{"compound": "HfZrTaSe6", "space_group": "R3", "method": "DFT-LDA", "E_f [eV per atom]": -1.15}
{"compound": "C18H10Cl2O2Se2", "space_group": "P21/c, No. 14", "method": "DSH", "calculated min. direct gap [eV]": 2.782}
{"compound": "Rh4Au2Ni5", "space_group": "P-1, No. 2", "method": "MACE-MPA-0 (machine-learned potential)", "remark": "without LO-TO splitting", "highest optical phonon frequency at Γ [cm-1]": 204}
{"compound": "HfCdMg2", "space_group": "P4/mmm, No. 123", "method": "DFT-LDA", "E_f [eV per atom]": 0.01}
{"compound": "In2Ga2B4AsP7", "space_group": "P1, No. 1", "system": "P1 configuration, 32% heteroatomic pairs", "method": "HSE06 hybrid DFT", "remark": "doubtful: a label or description may not fit the structure that was computed", "calculated min. direct gap [eV]": 1.073}
{"compound": "Ga4TeSeS2", "system": "nanosheet, uniaxial strain of -0.75% parallel to the shortest primitive vector", "method": "GGA-PBEsol", "average electron effective mass [m_e]": 0.21}
{"compound": "ScFe2Ga4", "space_group": "I4/mmm, No. 139", "method": "r2SCAN meta-GGA", "DOS within ~0.2 eV of E_F [states/eV per atom]": 0.395, "spin polarisation near the Fermi level [%]": -26.92, "largest single-site spin moment (m_max) [Bohr magnetons]": 2.398}
{"compound": "ZrTiSi", "space_group": "Pnma, No. 62", "system": "using the ZrNiSi cell parameters", "method": "r2SCAN meta-GGA", "mean nearest-neighbour (NN) spacing [angstrom]": 2.493, "mean bond length between the Ti site and its 4 nearest neighbours [angstrom]": 2.447}
{"compound": "tantalum monophosphide (TaP)", "space_group": "I41md, No. 109", "system": "uniaxial [001] strain of -2%", "method": "r2SCAN meta-GGA", "strain-induced change in total energy [meV/atom]": 4.685, "uniaxial stress (+ tensile, − compressive) [GPa]": -5.114}
{"compound": "MgBeGe2P4", "space_group": "I-4", "method": "HSE06 hybrid DFT", "calculated bandgap [eV]": 1.95}
{"compound": "Zr2AlO", "space_group": "P63/mmc, No. 194", "method": "r2SCAN meta-GGA", "mean atomic volume [Å³/atom]": 16.0}
{"compound": "Ga4SbAs3", "space_group": "Cm, No. 8", "system": "uniaxial [001] strain of -1.5%", "method": "r2SCAN meta-GGA", "distance from Ga to its farthest first-shell neighbor [angstrom]": 2.610, "mean lateral strain ε_lat [%]": 0.318}
{"compound": "K2CuCoH6", "space_group": "P-3m1", "method": "DFT-LDA", "remark": "doubtful: it includes the strain energy of another functional's geometry", "E_f [eV per atom]": -0.34}
{"compound": "Ge2N2O", "space_group": "Cmc21, No. 36", "system": "uniaxial [010] strain of +1%", "method": "DFT-LDA", "remark": "doubtful", "hole eff. mass (directional harmonic avg.) [m_e]": 1.860}
{"compound": "Mn3Al3SiGe2", "space_group": "Fmm2, No. 42", "method": "MACE-MPA-0 (machine-learned potential)", "mean atomic volume [Å³/atom]": 12.6}
{"compound": "LiSmAu2P2", "space_group": "P-3m1, No. 164", "method": "WC", "DOS within ~0.2 eV of E_F [states/eV per atom]": 1.395, "spin polarisation near the Fermi level [%]": 85.45, "largest single-site spin moment (m_max) [Bohr magnetons]": 5.457}